A neutral S vacancy (V(S)) (next to 1 Si and 2 Sn) in SnSiS₂Se₂ (space group Pm) (supercell size: 24 atoms, reference: pure elements) was studied in PBE+D3(BJ), where its E_form equals 1.6 eV.